{"formula": "Cu2Ni3", "sg": "R-3m", "xc": "r²SCAN", "bulk modulus B [GPa]": 194}
{"formula": "YBi2Te4", "sg": "R-3m", "xc": "r2SCAN+rVV10", "V/N [Å^3/atom]": 34.9}
{"formula": "Ti2MoAu2", "sg": "I4/mmm", "case": "(001) surface", "xc": "r²SCAN", "specific surface energy [J/m^2]": 1.35}
{"formula": "Ta4PtZn2", "sg": "P6222", "case": "(0001) surface", "xc": "r²SCAN", "specific surface energy [J/m^2]": 2.47}
{"formula": "YZrRh2", "sg": "Amm2", "xc": "r²SCAN", "net magnetic moment μ [Bohr magnetons per atom]": 0.00}
{"formula": "Pd4Pt2Au3Bi", "sg": "I4/mmm", "case": "(118) surface", "xc": "r2SCAN+rVV10", "specific surface energy [J/m^2]": 1.52}
{"formula": "Al2Au2Th", "sg": "P4/nmm", "xc": "r²SCAN", "net magnetic moment μ [Bohr magnetons per atom]": 0.00}
{"formula": "Rh3Co3Ta2", "sg": "Im-3m", "xc": "r²SCAN", "shear modulus [GPa]": 80, "Young's modulus E [GPa]": 216}